First-principles data

Q: What does DFT-HSE06 give for HfZrB4 [P6/mmm] (superlattice, 1/1 stacking)?
A: The elastic constant C33 is 475.4 GPa, the elastic constant C44 is 276.0 GPa, the Poisson's ratio (Hill average) is 0.124, the longitudinal speed of sound in a polycrystal is 8.333 km/s, the transverse speed of sound in a polycrystal is 5.461 km/s and the elastic Debye temperature is 826.5 K.

Task: estimate the DFT-HSE06 result for YGaSi2 [P4/mmm].
Answer: elastic constant C33 122.3 GPa, elastic constant C44 49.59 GPa, highest zone-centre vibration of the computed cell 290.1 cm⁻¹, Poisson's ratio (Hill average) 0.287, longitudinal speed of sound in a polycrystal 5.344 km/s and transverse speed of sound in a polycrystal 2.919 km/s

Q: What does r2SCAN+D3(BJ) give for 1T-PdSe2?
A: The elastic constant C33 is 57.87 GPa, the elastic constant C44 is 13.89 GPa and the Poisson's ratio (Hill average) is 0.328.

Q: What does DFT-PBEsol give for MoPd2 [I4/mmm]?
A: The elastic constant C33 is 350.6 GPa, the elastic constant C44 is 126.3 GPa, the Poisson's ratio (Hill average) is 0.302, the longitudinal speed of sound in a polycrystal is 5.664 km/s, the transverse speed of sound in a polycrystal is 3.018 km/s and the elastic Debye temperature is 410.5 K.

Task: estimate the DFT-PBEsol result for CsBaSb [P4/nmm].
Answer: elastic constant C33 23.55 GPa, elastic constant C44 3.08 GPa, highest zone-centre vibration of the computed cell 108.9 cm⁻¹, Poisson's ratio (Hill average) 0.323, longitudinal speed of sound in a polycrystal 2.131 km/s and transverse speed of sound in a polycrystal 1.091 km/s

Q: What does DFT-PBEsol give for Y2Ir3Ga [R-3m]?
A: The elastic constant C33 is 288.5 GPa, the elastic constant C44 is 45.34 GPa, the Poisson's ratio (Hill average) is 0.328, the longitudinal speed of sound in a polycrystal is 4.570 km/s, the transverse speed of sound in a polycrystal is 2.310 km/s and the elastic Debye temperature is 297.0 K.

Q: What does DFT-PBEsol give for CsRbKCu3AsP [R3m] (superlattice, 1/1 stacking)?
A: The elastic constant C33 is 47.19 GPa, the elastic constant C44 is 7.67 GPa, the highest zone-centre vibration of the computed cell is 367.9 cm⁻¹, the Poisson's ratio (Hill average) is 0.384, the longitudinal speed of sound in a polycrystal is 2.724 km/s and the transverse speed of sound in a polycrystal is 1.181 km/s.

Q: What does DFT-PBEsol give for CdSc2O [R-3m]?
A: The elastic constant C33 is 188.5 GPa, the elastic constant C44 is 45.17 GPa, the highest zone-centre vibration of the computed cell is 437.4 cm⁻¹, the Poisson's ratio (Hill average) is 0.289, the longitudinal speed of sound in a polycrystal is 5.498 km/s and the transverse speed of sound in a polycrystal is 2.993 km/s.